We ran RPBE on a neutral native oxygen interstitial (O<sub>i</sub>) in tungsten(VI) oxide (space group P4/nmm, tetragonal) (32 atoms/cell) and found that its net spin moment of the cell is 2.001 μB and its largest spin moment on one atom is 1.465 μB.
When a silicon atom occupying an antimony lattice site (Si<sub>Sb</sub>) in potassium tetraselenoantimonate (space group R3c, rhombohedral) (1 of 4 replaced) is calculated with RPBE+D3, the net spin moment of the cell is 0.999 μB and the largest spin moment on one atom is 0.192 μB.
We ran DFT-PBE on a neutral Mn vacancy in spinel MnCr2S4 (space group Fd-3m) (28-atom cell) (remark: not the ground state) and found that its net spin moment of the cell is 37 μB and its largest spin moment on one atom is 3.986 μB.
We ran DFT-PBEsol on Ga substituting for Si in Ge3Si3N8 (space group P-6) (1 in 6) (remark: doubtful: the moment doesn't fit the electron count, so bands are partly filled on this k-mesh) and found that its net spin moment of the cell is 0.780 μB and its largest spin moment on one atom is 0.115 μB.
When a neutral vacancy on the niobium sublattice (V<sub>Nb</sub>) (site 2 of 2) in LaYNb<sub>2</sub>O<sub>8</sub> (space group C2, monoclinic) (24 atoms/cell) is calculated with DFT-PBEsol, the net spin moment of the cell is 1 μB and the largest spin moment on one atom is 0.273 μB.
We ran DFT-PBE on In substituting for Co (4-fold site) in Co3O4 (space group I41/amd) (1 in 12) (remark: doubtful: the cells may be in different spin or electronic states, so their differences needn't come from the stated change) and found that its net spin moment of the cell is 8.012 μB and its largest spin moment on one atom is 2.314 μB.
When a carbon atom occupying a nitrogen lattice site (C<sub>N</sub>) (site 4 of 4) in alpha-silicon nitride (space group P31c, trigonal) (1 of 16 replaced) is calculated with DFT-PBEsol, the net spin moment of the cell is 1 μB and the largest spin moment on one atom is 0.355 μB.
When a cadmium atom occupying an indium lattice site (Cd<sub>In</sub>) (site 1 of 2) in In<sub>2</sub>AlGaS<sub>6</sub> (space group R3, rhombohedral) (1 of 6 replaced) is calculated with SCAN (remark: doubtful), the net spin moment of the cell is 0.986 μB.
When a neutral vacancy on the selenium sublattice (V<sub>Se</sub>) (site 2 of 2) in Hg<sub>6</sub>SSe<sub>2</sub>Te<sub>3</sub> (space group P3m1, trigonal) (36 atoms/cell) is calculated with DFT-PBEsol (remark: doubtful), the net spin moment of the cell is 0.179 μB and the largest spin moment on one atom is 0.029 μB.
We ran DFT-PBEsol on a neutral vacancy on the molybdenum sublattice (V<sub>Mo</sub>) in cesium aluminum molybdate (space group P-3m1, trigonal) (36 atoms/cell) and found that its net spin moment of the cell is 6.001 μB and its largest spin moment on one atom is 1.454 μB.
We ran DFT-PBE on a neutral vacancy on the zirconium sublattice (V<sub>Zr</sub>) in Ba<sub>2</sub>ZrTiO<sub>6</sub> (space group Fm-3m, cubic) (40 atoms/cell) (remark: doubtful: the moment doesn't fit the electron count, so bands are partly filled on this k-mesh) and found that its net spin moment of the cell is 3.333 μB and its largest spin moment on one atom is 0.422 μB.
We ran DFT-PBEsol on a cadmium atom occupying a bismuth lattice site (Cd<sub>Bi</sub>) in a sheet of GeBi<sub>2</sub>Te<sub>4</sub> (+1% in-plane biaxial strain, 1 in 8 substituted) (remark: doubtful: the moment doesn't fit the electron count, so bands are partly filled on this k-mesh) and found that its net spin moment of the cell is 0.557 μB and its largest spin moment on one atom is 0.045 μB.
When a tin atom occupying an antimony lattice site (Sn<sub>Sb</sub>) (site 1 of 2) in LaSb<sub>2</sub>FeO<sub>6</sub> (space group R3, rhombohedral) (1 of 6 replaced) is calculated with DFT-PBEsol, the net spin moment of the cell is 14 μB and the largest spin moment on one atom is 3.883 μB.
We ran DFT-PBE on a sulfur atom occupying a chlorine lattice site (S<sub>Cl</sub>) in Cs<sub>2</sub>AgYCl<sub>6</sub> (space group I4/mmm, tetragonal) (1 of 18 replaced) (remark: doubtful) and found that its net spin moment of the cell is 0.111 μB and its largest spin moment on one atom is 0.238 μB.
When Ga substituting for Si in TiSiO4 (space group P321) (1 in 6) is calculated with DFT-PBEsol (remark: doubtful: the moment doesn't fit the electron count, so bands are partly filled on this k-mesh), the net spin moment of the cell is 0.837 μB and the largest spin moment on one atom is 0.101 μB.
When an indium atom occupying a germanium lattice site (In<sub>Ge</sub>) in GeSiO<sub>4</sub> (space group I4<sub>1</sub>md, tetragonal) (1 of 6 replaced) is calculated with DFT-PBE (remark: doubtful), the net spin moment of the cell is 0.340 μB and the largest spin moment on one atom is 0.024 μB.